{"formula": "amorphous oxide with a metal composition of In:Ga:Zn = 5:1:3", "case": "metal atom (of those within 4 Å) whose 1s level changes most at an O vacancy (charge +2)", "xc": "r2SCAN ΔSCF", "remark": "not checked against measurements; a learned potential made the glass; some sites aren't minima in HSE06; some sites include a lasting rearrangement of the glass", "1-standard-deviation spread of the In 3d XPS chemical shift over the 10 sites at which that atom is indium [eV]": 0.30}
{"formula": "low-density amorphous structure of InGaZnO₄ at 5.53 grams per cubic centimetre", "case": "nearest metal to an H on metal at interstitial H (charge -1)", "xc": "r2SCAN ΔSCF", "remark": "not checked against measurements; a learned potential made the glass; some sites include a lasting rearrangement of the glass; most sites probably have a lower form", "1-standard-deviation spread of the In 3d XPS chemical shift over the 9 sites at which that atom is indium [eV]": 0.22, "1-standard-deviation spread of the Zn 2p XPS chemical shift over the 15 sites at which that atom is zinc [eV]": 0.27}